Computed values

Q: What does ωB97M-V/SMD//B3LYP-D4 give for the breaking of the Sn-O bond by HCl(aq) in tin silicate modeled as the cluster SnF₃-OSi(OH)₃ (explicit solvation by 3 extra waters, 1 molar etchant in preassociated form, bond from metal to entering group formed first) (remark: this method missed its lab check; includes the metal's uptake of water; the metal may hold too few waters; forms with a further bridge, which can be much lower, were left out)?
A: The electronic energy of the reactant complex relative to the separated reactants is -175.3 kJ/mol, the electronic energy of the first transition state relative to the separated reactants (Sn-Cl forms) is -136.8 kJ/mol, the electronic energy of the first intermediate relative to the separated reactants (with the bond whole and a new group other than water on the metal) is -211.1 kJ/mol, the electronic energy of the second transition state relative to the separated reactants (H transfer) is -195.6 kJ/mol, the electronic energy of the second intermediate relative to the separated reactants (with the bond whole and a new group other than water on the metal) is -202.8 kJ/mol and the electronic energy of the third transition state relative to the separated reactants (Sn-O breaks) is -166.3 kJ/mol.

Q: What does ωB97M-V/SMD//B3LYP-D4 give for the Si–H bond-breaking reaction of silicon with HF in aqueous media (cluster model: Si(SiH₃)₃–H) (microsolvated by 2 extra waters, 1 mol/L etchant, associative route) (remark: this method missed its lab check)?
A: The electronic energy of the reactant complex relative to the separated reactants is -18.1 kJ/mol, the electronic energy of the first transition state relative to the separated reactants (Si-F forms and 2 H transfers) is 61.8 kJ/mol, the electronic energy of the intermediate relative to the separated reactants (adduct) is 63.0 kJ/mol, the electronic energy of the second transition state relative to the separated reactants (Si-H breaks and 2 H transfers) is 94.8 kJ/mol and the electronic energy of the product complex relative to the separated reactants is -57.0 kJ/mol.